Computed values

Compound	Case	Method	Zr-O distance (bond to the leaving group) [Å]	Zr-F distance (new bond) [Å]	Angle between the new bond and the bond to the leaving group [degrees]
first intermediate in the aqueous cleavage of the Zr-O bond of Zr(OSiH3)2(OH)-OSiH3 (a cluster model of a silicate of Zr) by F⁻	3 further explicit waters, etchant at 1 mol/L, a path on which the metal first binds the new group; at this point: with the bond whole and a new group other than water on the metal	B3LYP-D4/C-PCM	2.025	2.039	95